Computed values

Compound  Symmetry  Theory  Formation energy [eV/atom]
triclinic ordered Mg0.5Cd0.5Se0.25S0.75  P1  PBEsol  -0.94